CaPdZn (space group Pnma)
functional: r2SCAN
mass density: 5.89 g/cc
signed distance to the hull of all other phases (positive above): -17 meV/atom
cohesive energy of the solid: 3.20 eV/atom
density of states at the Fermi level: 0.35 per eV per atom

hexagonal NiTe(10-10), slab: large
functional: r2SCAN
H adsorption energy (r2SCAN): -0.27 eV
S adsorption energy (r2SCAN): -0.25 eV
difference in adsorption energies (H minus S) at the r²SCAN level: -0.02 eV

MnRu4Ga3 (space group I4/mmm)
functional: OFR2
average volume per atom: 13 Å3/atom

ZnAl2O4 spinel
functional: HSE06
calculated electronic band gap: 6.0 eV

monazite-type LaAsO4 (space group P21/c)
functional: HSE06
calculated electronic band gap: 6.4 eV

Ag2CdSnTe2Se2 (space group P1)
functional: r2SCAN
shear modulus: 13 GPa
Young's modulus E: 36 GPa

Ti6N (titanium nitride) (space group P-31m)
functional: r2SCAN
average volume per atom: 15 Å3/atom

Ca5Ni9As7 (calcium nickel arsenide) (space group P-6)
functional: r2SCAN
formation energy per atom: -0.7 eV/atom

Ni5Cu3 intermetallic (space group R-3m)
functional: r2SCAN
remark: the magnetic order is undecided
magnetic moment per atom: 0.4 μB per atom

Al17O21N3 (space group P1), manganese-for-aluminum substitution
functional: r2SCAN, against HSE06's band edges
donor CTL below the CB minimum: 3.73 eV
EA − EV: 3.92 eV
ionization energy of the deepest defect level, measured from the nearer band edge: 2.14 eV
peak emission energy Eem of the defect: 2.38 eV
classical carrier capture barrier ΔEb: 1.05 eV

D019 PuGa3(10-10)
functional: r2SCAN
work function: 4.3 eV

CdBe2Se3 (space group Fdd2)
functional: HSE06
calculated min. direct gap: 3.36 eV
calculated band gap including spin-orbit coupling: 3.25 eV
mass density: 4.99 g/cc
signed distance to the hull of all other phases (positive above): 58 meV/atom

Cd3TeS2 (space group Fdd2), gap: HSE06, wavelength: 589, thickness: 500
functional: r2SCAN+rVV10 with independent particles and HSE06's gap, where absorption reaches 1 per μm
absorption onset (α = 1 μm⁻¹): 1.77 eV

Tl2GeS3 (space group P-1), neutral sulfur monovacancy, S-rich
functional: r2SCAN
ΔEf: 1.4 eV

Ru2Si (ruthenium silicide) (space group Pnma), (013) slab
functional: r2SCAN
work function: 4.8 eV

Ti2Ga3 intermetallic (space group P4/m)
functional: r2SCAN
magnetic moment per atom: 0.0 μB per atom